Simulation summary

DFT-HSE06 run on H_i in the interfacial region of GeO2 on Ge(110), d = 1.3 Å from interface 2 into a-GeO2, bonding: 1 O (q = +1), 1 O (q = -1) (remark: one site in one model; shallow levels aren't counted) finished: stable charge across the gap of Ge = 1 e